## ScInS2 (space group P63/mmc), phosphorus incorporated on the sulfur sublattice (P_S), 1 in 16
r2SCAN results
remark: doubtful: the cells may differ in a second way, such as a distortion that only some of them made, so their differences needn't come from the stated change
substitution energy: 2.14 eV

## stannite Cu2CdSiTe4 (space group I-42m), rhenium incorporated on the cadmium sublattice (Re_Cd), 1 in 4
PBEsol results
remark: doubtful
substitution energy: 3.89 eV

## HfNi2Si2 (space group I4/mmm), silver incorporated on the nickel sublattice (Ag_Ni), 1 in 10
HSE06 results
substitution energy: 2.25 eV

## M-type LuTaO4, ruthenium incorporated on the lutetium sublattice (Ru_Lu), 1 in 4
BLYP results
remark: doubtful: it includes the strain energy of another functional's geometry
substitution energy: 9.44 eV

## HfZrMoN3 (space group P-6m2), tantalum incorporated on the zirconium sublattice (Ta_Zr) (site 1 of 2), 1 in 8
PBEsol results
substitution energy: 0.98 eV

## Pt2Al3 (space group P-3m1), Mg substituting for Pt, 1 in 18
PBEsol results
substitution energy: 3.11 eV

## Fe5Ge3 (space group P63/mcm), Ni substituting for Fe (8-fold site), 1 in 20
optB86b-vdW results
remark: doubtful: it includes the strain energy of another functional's geometry
substitution energy: -0.07 eV

## KBa2TlI6 (space group R3), sodium incorporated on the barium sublattice (Na_Ba) (site 1 of 2), 1 in 8
PBEsol results
substitution energy: 3.51 eV

## ordered Hf2Se0.5S0.5 (space group P-6m2), chlorine incorporated on the sulfur sublattice (Cl_S), 1 in 4
r2SCAN+SOC results
remark: doubtful: it includes the strain energy of another functional's geometry
substitution energy: 1.93 eV

## Li3MgAl4 (space group P-4m2), silver incorporated on the lithium sublattice (Ag_Li) (14-fold site), 1 in 12
PBEsol results
substitution energy: 0.11 eV

## SrGe2O5 (space group P-1), Sb substituting for Ge (site 1 of 3), 1 in 8
MACE-MPA-0 (machine-learned potential) results
substitution energy: 0.67 eV

## BaNi2Ge (space group P63/mmc), silicon incorporated on the germanium sublattice (Si_Ge), 1 in 8
r2SCAN results
substitution energy: -0.26 eV